DFT results

hydrogen-terminated Si-face 4H-SiC(0001) surface (one H on each surface Si), band of the rock of CH3 bonded to Si (the 3rd highest in wavenumber of 3 such; one mode per cell) at the reacting site after the step Si-H* + SiMe3(NMe2) → Si-SiMe3* + HNMe2, 1.0 nm² cell by r2SCAN+rVV10 (remark: not checked against measurements; the product may have lower forms) → infrared intensity per cell for polarization perpendicular to the surface 0.0 km/mol
intermetallic Al3Sc [Pm-3m], interstitial sulfur diffusion, under 1 bar each of H2S and H2, as if the solution stayed dilute and no compound formed by r2SCAN + harmonic transition-state theory (remark: not checked against measurements) → log₁₀[Φ/(atoms m⁻¹ s⁻¹)] at 100 °C -22.6, log₁₀[Φ/(atoms m⁻¹ s⁻¹)] at 400 °C -3.7, log₁₀[Φ/(atoms m⁻¹ s⁻¹)] at 800 °C 5.3